crystal & system & method & remark & electric quadrupole interaction constant C_Q(⁶⁷Zn) [MHz] \\
\hline
InGaZnO$_4$ with an amorphous structure & Zn atom (bonded to 4 O; 2.82 Å from the defect) at interstitial H (charge +1; as a hydroxyl; nearest metals Ga at 2.4 Å, Zn at 2.4 Å, Zn at 2.5 Å, Zn at 2.8 Å and Ga at 2.9 Å) & HSE06 on r²SCAN geometries & such values missed their lab check; a learned potential made the glass & 23.9 \\